First-principles data

r2SCAN+rVV10 predicts that Sc5SbSe5 (#12) has a formation energy per atom of -1.78 eV atom⁻¹. r²SCAN gives the (221) surface of Sc3In5 (#65) a specific surface energy of 0.89 J m-2. the study of a defect (r2SCAN, against HSE06's band edges, with one trapped carrier's self-interaction removed) gives interstitial Na in HfZrO4 (P-4m2) a ΔE_f of the defect at midgap under optimal growth conditions for its formation of 1.40 eV and a ΔE_f of the interstitial (E_F at mid-gap, μ of the pure element) of 1.27 eV. r²SCAN predicts that the (111) surface of NdMg2Ag (#225) has a specific surface energy of 0.88 J m-2. r2SCAN+rVV10 predicts that powellite (CaMoO4) has a D_calc of 4.34 g cm⁻³, an energy relative to the most stable decomposition products of -207 meV atom⁻¹ and an E_coh of 6.06 eV atom⁻¹. When CaMoO4 (I41/a) is measured, the density is 4.35 g/cm³ (tetragonal, 298 K). a calculation of effective masses (r2SCAN on HSE06's structure, without spin-orbit coupling) gives NaScP2S6 (Fdd2) a splitting between the spin-up and spin-down conduction band minima of 0.00 eV, a splitting between the lowest and next conduction bands at the conduction band minimum of 0.12 eV, a minimum energy spacing between the highest and second-highest valence bands near the band edge of 0.00 eV, a smallest principal effective mass of holes of 2.04 m_0, a hole effective mass in the heaviest direction of 7.08 m_0 and an absolute VBM offset between spin channels of 0.00 eV. r²SCAN predicts that MgRhBi2 (#164) has a bulk modulus K of 69 GPa. r2SCAN+rVV10 gives Cs2BaP2O6 (R-3m) an elongation of the equilibrium crystal shape of 1.11, a flatness of the minimum-surface-energy crystal shape of 1, a surface area fraction of the dominant form on the equilibrium crystal shape of 61 %, an area-averaged γ of the equilibrium crystal shape (ECS) of 0.64 J m-2, a 5 nm particle formation energy of -2.565 eV atom⁻¹ and a sphericity of the Wulff shape of 0.91. r²SCAN gives a Cl interstitial in HfTaC (#62) a Cl binding energy (one added atom) of -1.36 eV, a ΔV on adding one Cl atom of 12.2 Å³ and a change in total cell magnetisation on addition of one chlorine atom of 0.00 μB. r²SCAN predicts that Sc2TiO5 (#36) has a formation energy per atom of -3.68 eV atom⁻¹. r2SCAN+rVV10 predicts that TiSe5 (#63) has an E_exf per unit area of 17.7 meV/Å^2. r²SCAN predicts that TiGe2 (#180) has a bulk modulus K of 125 GPa. PBEsol gives MgAuZn2 (#139) a D_calc of 9.45 g cm⁻³, an energy relative to the most stable decomposition products of 41 meV atom⁻¹ and a density of states at the Fermi level of 0.20 per eV per atom. r2SCAN+rVV10 gives Ir3Se8 (R-3) a total magnetic moment per atom of 0.00 μB per atom. r2SCAN+rVV10 predicts that Cd4MnTe5 (#82) has a formation energy per atom of -0.52 eV atom⁻¹. r²SCAN predicts that Co11Ga24P (#139) has a shear modulus of 60 GPa and an elastic modulus (E) of 156 GPa.